Compound & System & Functional & Remark & Result \\
\hline
SiOCH model surface of methylated a-SiO$_2$ (2.8 Si-CH$_3$/nm², 1.4 OH/nm²) & trichloro(propyl)silane adsorbed, 1.45 nm² supercell, gas pressure 10 Pa & transition-state theory on optB88-vdW//r2SCAN+rVV10 & not checked against measurements; one patch of a glass that a learned potential made; the slab may have a lower form & log10 of the equilibrium site occupancy (fraction of sites) by the intact molecule at 250 °C, neglecting reactions -5.6 \\
bare W(110) & tricarbonyl(trimethylenemethane)ruthenium adsorbed on a full inhibitor layer of (dimethylamino)trimethylsilane (bound by SiMe3(NMe2) → SiC5H14N* + ½ H2; 2.0 per nm²), less one molecule per cell,, 1.48 nm² cell, gas at 10 Pa & transition-state theory on r2SCAN+rVV10 & not checked against measurements; with estimated vibrations & log10 of the equilibrium site occupancy (fraction of sites) by the intact molecule at 250 °C, neglecting reactions 0.0 \\
clean (0001) facet of Ru & tricarbonyl(trimethylenemethane)ruthenium adsorbed on a full inhibitor layer of C6H6 (bound by C6H6 → C6H6*; 2.5 per nm²), 1.57 nm² supercell, gas pressure 10 Pa & transition-state theory on r2SCAN+rVV10 & not checked against measurements; with estimated vibrations & log10 of the equilibrium site occupancy (fraction of sites) by the intact molecule at 250 °C, neglecting reactions -9.3 \\
clean (110) facet of Mo & MoO2Br2 adsorbed on a full inhibitor layer of bis(dimethylamino)dimethylsilane (bound by SiMe2(NMe2)2 → SiC6H17N2* + ½ H2; 2.0 per nm²), 1.54 nm² supercell, gas pressure 10 Pa & transition-state theory on rev-vdW-DF2//r2SCAN+rVV10 & not checked against measurements; it binds more strongly between the inhibitors; the adsorbed precursor is ionized, so this holds only at about one per cell; with estimated vibrations & log10 of the equilibrium site occupancy (fraction of sites) by the intact molecule at 400 °C, neglecting reactions -4.7 \\
amorphous Si$_3$N$_4$ with 4.3 NH$_2$ and 4.3 NH per 100 Å² of surface & tetrakis(tert-butoxo)hafnium adsorbed, 2.33 nm² supercell, gas pressure 10 Pa & transition-state theory on HSE06-D3(BJ)//r2SCAN+rVV10 & not checked against measurements; one patch of a glass that a learned potential made; the slab has a lower form & log10 of the equilibrium site occupancy (fraction of sites) by the intact molecule at 250 °C, neglecting reactions -6.2 \\
amorphous Al2O3 with 7.2 OH per nm² & tetrakis(dimethylamido)hafnium adsorbed on a full inhibitor layer of acetic acid (bound by AcOH + OH* → C2H3O2* + H2O; 5.4 per nm²), less one molecule per cell,, 1.11 nm² cell, gas at 10 Pa & transition-state theory on rev-vdW-DF2//r2SCAN+rVV10 & not checked against measurements; one patch of a glass that a learned potential made; the reference layer relaxed to a lower form; the slab has a lower form; with estimated vibrations & log10 of the equilibrium site occupancy (fraction of sites) by the intact molecule at 250 °C, neglecting reactions -11.2 \\
a-HfO$_2$ (6.7 OH/nm²) & (cyclopentadienyl)tris(dimethylamido)hafnium adsorbed on a full inhibitor layer of butyltrihydroxysilane (bound by Si(nBu)(OH)3 + OH* → SiC4H11O3* + H2O; 4.2 per nm²), less one molecule per cell,, 1.19 nm² supercell, gas pressure 10 Pa & transition-state theory on HSE06-D3(BJ)//r2SCAN+rVV10 & not checked against measurements; one patch of a glass that a learned potential made; the reference layer relaxed to a lower form; with estimated vibrations & log10 of the equilibrium site occupancy (fraction of sites) by the intact molecule at 250 °C, neglecting reactions -7.3 \\
bare TiN(100) & MoOCl4 adsorbed, 1.16 nm² cell, gas at 10 Pa & transition-state theory on rev-vdW-DF2//r2SCAN+rVV10 & not checked against measurements; the adsorbed molecule has a nearly broken bond & log10 of the equilibrium site occupancy (fraction of sites) by the intact molecule at 250 °C, neglecting reactions 0.0 \\